Relaxed structures from a DFT study of As on P's site at the In core of the 30° Shockley partial in InP (F-43m)

They can include metastable forms and reference structures, such as a clean host or a free molecule. Learned potentials proposed many of the starting structures, and made any amorphous part.

The defect in the dipole's cell (AsIn288P287, charge -2), relaxed in r2SCAN:
576
Lattice="22.3452 -20.4671 0.9988 21.172 20.4671 -0.9253 0 0 16.707" pbc="T T T"
P 13.004 9.792 -0.406
In 27.547 7.222 -0.255
P 27.513 9.778 -0.255
In 15.432 10.633 -0.274
In 29.908 10.645 -0.339
P 17.894 6.389 -0.227
P 25.142 6.376 -0.195
In 20.312 7.228 -0.191
P 20.284 9.784 -0.205
In 22.697 10.63 -0.201
P 15.467 13.196 -0.246
P 22.699 13.187 -0.159
In 17.891 14.046 -0.168
In 25.105 14.038 -0.195
In 25.216 3.821 -0.136
P 17.969 16.604 -0.072
P 25.133 16.593 -0.109
In 20.392 17.471 -0.051
In 15.855 0.442 0.035
In 22.937 0.416 0.022
P 13.518 -0.48 0.141
In 27.991 -2.974 0.233
As 32.983 -3.726 0.348
In 13.547 -3.033 0.295
In 11.177 -6.564 0.487
In 32.949 -6.369 0.486
P 11.225 -4.05 0.498
P 8.738 -7.282 0.624
In 6.349 -3.002 0.744
In 35.479 -2.902 0.865
P 6.394 -0.44 0.88
In 4.061 0.472 0.999
P 42.965 -0.437 1.105
In 40.571 0.427 1.171
P 4.404 3.007 1.247
P 35.637 -0.372 1.29
In 6.859 3.834 1.308
P 6.921 6.393 1.42
In 35.926 3.888 1.521
P 9.972 -0.637 1.647
P 35.968 6.44 1.56
In 9.361 7.21 1.617
P 11.89 2.924 1.719
P 33.521 3.127 1.689
In 31.145 7.289 1.703
P 31.13 9.834 1.732
In 11.797 10.668 1.67
In 14.3 3.825 1.845
P 14.243 6.383 1.763
P 28.761 6.391 1.827
P 16.653 9.789 1.825
In 26.311 10.629 1.84
In 28.823 3.831 1.888
P 21.524 6.379 1.904
In 16.666 7.229 1.852
In 23.934 7.225 1.893
P 23.903 9.781 1.884
In 19.072 10.634 1.882
P 19.092 13.193 1.923
P 26.305 13.185 1.878
In 21.506 14.047 1.939
P 31.256 -0.436 1.983
P 19.184 2.977 1.955
P 26.425 2.973 1.956
In 21.595 3.823 1.969
P 21.57 16.604 2.034
In 23.98 17.471 2.006
P 24.172 -0.439 2.108
In 12.244 0.414 2.145
In 19.345 0.427 2.133
In 26.571 0.419 2.071
P 16.947 -0.428 2.184
P 19.529 -17.479 2.3
In 21.935 -16.617 2.252
P 22.005 -14.059 2.336
In 24.421 -13.208 2.342
In 21.994 -6.391 2.338
P 21.925 -3.836 2.262
In 17.1 -2.98 2.299
In 24.337 -2.99 2.268
In 33.509 0.66 2.336
In 17.199 -13.191 2.399
P 17.201 -10.638 2.427
P 24.443 -10.648 2.372
In 19.609 -9.792 2.376
In 26.865 -9.804 2.416
P 19.582 -7.237 2.357
P 26.855 -7.244 2.383
In 14.753 -6.404 2.448
P 14.709 -3.85 2.408
P 29.215 -3.832 2.36
In 31.627 -2.932 2.429
In 29.278 -6.39 2.459
In 9.964 -3.099 2.485
P 31.726 -10.681 2.559
In 12.375 -9.817 2.568
P 12.357 -7.269 2.611
P 34.167 -7.225 2.61
In 7.533 -6.433 2.72
In 36.599 -6.398 2.83
P 7.56 -3.884 2.782
In 7.826 0.43 2.814
P 36.677 -3.837 2.939
In 39.119 -3.006 3.03
P 2.976 -0.436 3.107
P 39.377 -0.455 3.244
In 0.588 0.439 3.166
In 36.99 0.387 3.36
P 8.132 2.932 3.38
P 37.1 2.969 3.576
In 10.591 3.726 3.75
P 10.583 6.313 3.727
In 34.773 7.271 3.666
In 32.379 3.989 3.805
P 32.344 6.517 3.796
In 13.001 7.212 3.836
P 13.008 9.786 3.777
In 29.924 10.66 3.832
In 27.554 7.24 3.917
P 27.523 9.795 3.92
In 15.431 10.639 3.905
P 15.456 13.203 3.933
P 15.526 2.972 3.971
P 30.031 2.98 3.966
In 17.951 3.818 4.028
In 25.215 3.825 4.037
P 17.887 6.376 3.952
P 25.15 6.382 3.979
In 20.305 7.224 3.987
P 20.286 9.782 3.971
In 22.699 10.635 3.976
P 22.715 13.194 4.016
In 17.882 14.043 4.014
In 25.124 14.053 3.982
In 30.115 0.402 4.109
P 22.814 2.972 4.064
P 17.953 16.601 4.124
P 25.192 16.614 4.066
In 20.372 17.467 4.133
P 20.58 -0.436 4.208
P 27.727 -0.445 4.197
In 15.657 0.426 4.234
In 22.973 0.421 4.188
P 23.129 -17.471 4.339
In 25.55 -16.609 4.342
In 20.717 -2.988 4.345
In 18.319 -16.624 4.398
P 25.628 -14.051 4.434
In 20.797 -13.206 4.43
P 23.206 -7.241 4.435
In 18.377 -6.394 4.449
P 18.316 -3.841 4.38
P 25.554 -3.843 4.378
In 27.971 -2.989 4.422
P 13.22 -0.436 4.367
P 18.389 -14.061 4.474
In 28.055 -13.205 4.5
P 20.812 -10.647 4.462
P 28.09 -10.642 4.515
In 16.001 -9.798 4.527
In 23.226 -9.798 4.456
P 15.975 -7.248 4.519
In 25.625 -6.399 4.46
In 13.477 -2.984 4.474
P 13.601 -10.654 4.624
In 30.52 -9.79 4.627
P 30.532 -7.215 4.566
P 32.99 -3.721 4.553
In 11.114 -6.357 4.673
In 32.952 -6.306 4.66
P 11.06 -3.768 4.693
P 8.732 -7.256 4.799
In 6.435 -2.997 4.913
In 35.458 -2.962 5.029
P 6.737 -0.438 5.006
In 4.295 0.431 5.141
In 33.595 0.656 5.134
P 42.886 -0.44 5.296
In 40.497 0.431 5.377
P 4.443 2.987 5.414
P 35.843 -0.463 5.488
In 6.883 3.82 5.463
P 6.933 6.384 5.583
In 35.952 3.899 5.681
P 35.977 6.447 5.743
In 9.366 7.211 5.784
In 11.794 10.679 5.839
P 11.841 2.885 5.924
P 33.564 3.108 5.862
P 14.231 6.36 5.946
In 31.138 7.3 5.901
P 31.127 9.843 5.913
In 14.271 3.794 6.037
In 28.809 3.839 6.031
P 28.754 6.398 6.001
In 16.656 7.218 6.028
P 16.65 9.781 6
In 26.309 10.624 6.017
P 19.19 2.976 6.128
P 26.415 2.975 6.131
In 21.599 3.822 6.143
P 21.526 6.377 6.079
In 23.936 7.223 6.067
P 23.902 9.778 6.06
In 19.071 10.628 6.058
P 19.096 13.187 6.095
P 26.299 13.177 6.061
In 21.51 14.046 6.11
P 31.466 -0.375 6.179
P 21.579 16.604 6.2
In 23.988 17.481 6.164
P 16.965 -0.437 6.281
P 24.145 -0.443 6.301
In 19.358 0.426 6.268
In 26.534 0.421 6.271
In 21.921 -16.613 6.431
P 21.92 -3.838 6.449
P 19.512 -17.477 6.478
P 22 -14.054 6.513
In 24.415 -13.196 6.52
P 24.445 -10.638 6.547
P 19.581 -7.236 6.542
In 21.992 -6.393 6.52
P 14.708 -3.858 6.535
P 29.256 -3.808 6.527
In 17.098 -2.987 6.454
In 24.331 -2.993 6.452
In 17.207 -13.188 6.576
P 17.203 -10.635 6.612
In 19.611 -9.791 6.557
In 26.869 -9.793 6.595
P 26.865 -7.231 6.559
In 14.757 -6.411 6.605
In 29.29 -6.371 6.635
In 31.68 -2.9 6.574
In 12.095 0.398 6.562
P 31.727 -10.679 6.734
In 12.374 -9.823 6.704
P 12.359 -7.275 6.7
P 34.16 -7.213 6.777
In 7.527 -6.449 6.909
In 9.928 -3.094 6.919
In 36.594 -6.397 7.02
P 7.53 -3.903 7.003
P 36.648 -3.839 7.134
In 39.087 -2.991 7.213
P 3.006 -0.424 7.195
In 7.683 0.451 7.237
In 0.611 0.439 7.283
P 39.312 -0.438 7.465
In 36.921 0.457 7.61
P 8.088 2.97 7.58
P 9.93 -0.627 7.752
P 37.099 3.012 7.764
In 34.76 7.284 7.842
In 10.562 3.747 7.941
P 10.574 6.328 7.905
P 13.005 9.795 7.948
In 32.362 3.907 7.952
P 32.351 6.46 7.962
In 12.995 7.22 8.01
In 29.908 10.645 8.014
P 15.557 2.973 8.144
P 29.995 3.007 8.127
P 17.895 6.388 8.127
In 27.546 7.224 8.098
P 20.285 9.783 8.149
P 27.512 9.779 8.098
In 15.433 10.635 8.08
P 15.466 13.197 8.108
In 30.174 0.46 8.207
P 22.809 2.97 8.244
In 17.967 3.835 8.2
In 25.214 3.822 8.217
P 25.141 6.377 8.158
In 20.312 7.228 8.163
In 22.698 10.63 8.153
P 22.7 13.186 8.194
In 17.89 14.045 8.185
In 25.105 14.038 8.159
P 25.134 16.592 8.245
P 27.781 -0.429 8.341
P 17.967 16.603 8.282
In 20.39 17.471 8.303
P 20.532 -0.432 8.392
In 15.856 0.44 8.389
In 22.935 0.416 8.375
P 23.136 -17.472 8.503
In 25.559 -16.611 8.501
P 25.572 -3.834 8.55
In 20.696 -2.983 8.522
P 13.519 -0.48 8.494
In 18.329 -16.616 8.585
P 25.631 -14.053 8.6
In 20.8 -13.203 8.611
P 20.818 -10.645 8.64
In 23.232 -9.795 8.635
P 23.214 -7.238 8.611
In 18.361 -6.389 8.627
In 25.633 -6.391 8.636
P 18.291 -3.833 8.558
In 13.547 -3.033 8.649
In 27.992 -2.975 8.585
P 18.393 -14.056 8.655
In 28.061 -13.218 8.667
P 28.091 -10.651 8.689
In 15.984 -9.794 8.705
P 15.954 -7.239 8.7
P 30.528 -7.22 8.743
P 32.977 -3.734 8.718
P 13.574 -10.627 8.801
In 30.518 -9.795 8.803
In 11.177 -6.564 8.841
In 32.949 -6.315 8.838
P 11.225 -4.05 8.852
P 8.738 -7.282 8.977
In 6.351 -3.002 9.097
In 35.417 -2.923 9.209
P 6.395 -0.44 9.233
In 4.062 0.473 9.352
P 42.963 -0.437 9.459
In 40.569 0.426 9.525
P 35.621 -0.389 9.639
P 4.405 3.007 9.6
In 6.86 3.836 9.662
P 6.921 6.394 9.773
In 35.925 3.889 9.874
P 35.968 6.44 9.913
P 9.973 -0.637 10.001
P 33.519 3.131 10.042
In 9.361 7.212 9.97
In 11.795 10.678 10.018
P 11.89 2.924 10.072
P 14.244 6.382 10.115
In 31.144 7.29 10.057
P 31.13 9.835 10.086
In 14.301 3.824 10.198
In 28.821 3.834 10.238
P 28.76 6.393 10.18
In 16.667 7.229 10.205
In 23.934 7.225 10.248
P 16.654 9.788 10.178
P 23.904 9.782 10.239
In 19.073 10.634 10.236
In 26.311 10.63 10.195
P 26.305 13.185 10.232
P 31.26 -0.445 10.327
P 19.184 2.977 10.309
P 26.424 2.974 10.309
In 21.595 3.823 10.323
P 21.524 6.379 10.258
P 19.093 13.192 10.275
In 21.507 14.046 10.292
In 26.569 0.42 10.42
P 21.572 16.604 10.385
In 23.981 17.471 10.358
P 16.947 -0.428 10.538
P 24.17 -0.439 10.46
In 12.244 0.413 10.498
In 19.345 0.427 10.487
In 21.935 -16.617 10.606
P 21.922 -3.836 10.614
In 24.334 -2.99 10.619
P 19.529 -17.48 10.654
P 22.005 -14.059 10.69
In 24.422 -13.208 10.695
P 24.444 -10.648 10.725
In 19.609 -9.792 10.729
P 19.582 -7.237 10.711
P 26.855 -7.243 10.736
In 21.993 -6.391 10.692
P 29.227 -3.831 10.705
In 17.1 -2.98 10.652
In 31.649 -2.945 10.736
In 33.506 0.664 10.683
In 17.199 -13.191 10.752
P 17.201 -10.638 10.78
In 26.866 -9.803 10.769
In 14.753 -6.404 10.802
In 29.277 -6.389 10.811
P 14.708 -3.85 10.762
In 9.964 -3.099 10.839
P 31.726 -10.678 10.913
In 12.374 -9.817 10.921
P 12.357 -7.268 10.965
P 34.163 -7.212 10.954
In 7.533 -6.433 11.073
P 7.561 -3.884 11.136
In 36.597 -6.394 11.185
In 7.826 0.43 11.167
P 36.659 -3.833 11.28
In 39.107 -3.006 11.376
P 2.976 -0.436 11.46
In 0.588 0.439 11.518
P 39.37 -0.456 11.596
In 36.98 0.377 11.709
P 8.132 2.932 11.733
P 37.096 2.962 11.927
In 34.773 7.272 12.019
In 10.592 3.726 12.103
P 10.584 6.313 12.079
P 32.343 6.519 12.149
P 13.009 9.785 12.12
In 32.377 3.99 12.158
In 13.001 7.211 12.185
In 29.924 10.66 12.187
P 15.526 2.972 12.325
P 30.03 2.98 12.312
P 17.887 6.376 12.306
P 25.15 6.382 12.333
In 20.305 7.224 12.341
In 27.554 7.24 12.271
P 20.286 9.783 12.325
P 27.523 9.795 12.274
In 15.431 10.64 12.257
In 22.699 10.635 12.33
P 15.456 13.205 12.285
In 25.124 14.053 12.335
In 30.11 0.403 12.447
P 22.815 2.972 12.418
In 17.951 3.818 12.381
In 25.215 3.825 12.391
P 22.715 13.194 12.37
In 17.881 14.044 12.366
P 25.192 16.614 12.419
P 27.724 -0.446 12.545
In 22.973 0.421 12.541
P 17.954 16.601 12.465
In 20.372 17.467 12.481
P 20.58 -0.436 12.561
In 15.657 0.426 12.588
P 23.129 -17.471 12.692
In 25.551 -16.609 12.696
P 18.316 -3.841 12.733
P 25.552 -3.844 12.725
In 20.717 -2.988 12.699
P 13.221 -0.436 12.721
In 18.315 -16.626 12.751
P 18.387 -14.064 12.828
P 25.628 -14.052 12.788
In 20.795 -13.207 12.783
P 20.811 -10.648 12.815
In 23.225 -9.799 12.809
P 23.205 -7.242 12.788
In 18.377 -6.394 12.803
In 25.625 -6.4 12.813
In 13.477 -2.984 12.828
In 27.967 -2.99 12.762
In 28.055 -13.206 12.853
P 28.09 -10.642 12.869
In 16.001 -9.798 12.881
P 15.975 -7.248 12.873
P 30.531 -7.216 12.918
P 32.989 -3.721 12.876
P 13.601 -10.653 12.977
In 30.52 -9.791 12.982
In 11.114 -6.357 13.026
In 32.951 -6.306 13.013
P 11.06 -3.768 13.047
P 8.732 -7.256 13.153
In 6.435 -2.997 13.267
In 35.455 -2.962 13.382
P 6.737 -0.438 13.36
In 4.295 0.431 13.495
In 33.592 0.66 13.481
P 42.884 -0.44 13.648
In 40.495 0.431 13.728
P 35.837 -0.463 13.844
P 4.442 2.986 13.767
In 6.883 3.819 13.817
P 6.932 6.382 13.936
In 35.951 3.9 14.031
P 35.977 6.448 14.095
In 9.365 7.209 14.137
P 33.563 3.11 14.215
In 11.798 10.668 14.186
P 11.841 2.886 14.278
P 14.23 6.361 14.298
In 31.138 7.3 14.256
P 31.127 9.842 14.267
In 14.271 3.795 14.389
In 28.811 3.836 14.383
P 21.526 6.377 14.433
P 28.755 6.395 14.354
In 16.655 7.219 14.381
In 23.936 7.223 14.421
P 16.649 9.781 14.352
P 23.902 9.778 14.415
In 19.07 10.629 14.411
In 26.309 10.623 14.371
P 19.095 13.188 14.448
P 26.299 13.177 14.415
P 31.454 -0.355 14.52
P 19.19 2.976 14.482
P 26.416 2.974 14.483
In 21.6 3.822 14.498
In 21.509 14.046 14.463
In 23.986 17.48 14.516
P 16.966 -0.436 14.635
In 19.359 0.426 14.623
In 26.535 0.42 14.622
P 21.577 16.605 14.551
P 24.146 -0.443 14.654
P 19.511 -17.477 14.83
In 21.921 -16.613 14.784
P 21.922 -3.838 14.802
In 17.099 -2.987 14.808
In 24.333 -2.993 14.804
P 21.999 -14.055 14.866
In 17.207 -13.188 14.929
In 24.414 -13.197 14.873
P 24.444 -10.639 14.9
In 19.611 -9.791 14.91
In 26.867 -9.795 14.948
P 19.581 -7.236 14.896
P 26.864 -7.233 14.913
In 21.992 -6.393 14.873
P 14.708 -3.857 14.889
P 29.236 -3.811 14.87
In 31.643 -2.879 14.863
In 12.095 0.398 14.916
P 17.203 -10.635 14.965
In 14.757 -6.41 14.959
In 29.289 -6.375 14.986
P 31.727 -10.682 15.087
In 12.374 -9.823 15.058
P 12.359 -7.275 15.054
P 34.165 -7.226 15.121
In 7.527 -6.449 15.263
In 9.927 -3.094 15.273
In 36.595 -6.397 15.374
P 7.529 -3.903 15.357
P 36.664 -3.839 15.48
P 3.005 -0.424 15.548
In 39.099 -2.992 15.558
In 0.61 0.438 15.635
In 7.683 0.451 15.59
P 39.315 -0.438 15.818
P 8.088 2.97 15.934
In 36.926 0.463 15.959
P 9.93 -0.627 16.105
P 37.1 3.017 16.115
In 34.76 7.283 16.195
In 10.562 3.746 16.294
In 32.363 3.905 16.307
P 10.573 6.327 16.259
P 32.352 6.459 16.316
In 12.995 7.219 16.363
P 15.557 2.975 16.498
P 29.996 3.007 16.482
In 30.171 0.459 16.565
P 22.811 2.969 16.598
In 17.967 3.836 16.553
P 20.534 -0.432 16.746
P 27.779 -0.429 16.695
P 23.134 -17.473 16.856
In 18.331 -16.614 16.937
In 25.558 -16.613 16.854
P 18.293 -3.833 16.912
P 25.572 -3.835 16.904
In 20.699 -2.983 16.876
P 18.393 -14.055 17.008
P 25.628 -14.056 16.953
In 20.8 -13.203 16.964
In 28.058 -13.223 17.02
P 28.085 -10.658 17.042
P 20.818 -10.644 16.993
In 23.232 -9.795 16.989
P 23.214 -7.238 16.965
In 18.362 -6.389 16.981
In 25.633 -6.392 16.99
In 15.985 -9.794 17.058
P 15.955 -7.239 17.053
P 30.518 -7.234 17.096
P 13.574 -10.628 17.155
In 30.511 -9.806 17.157
